DFT results

crystal, space group, functional, wavenumber of the highest-lying longitudinal polar phonon [1/cm]
K₂Mo₂O₇, P1̄, r²SCAN, 957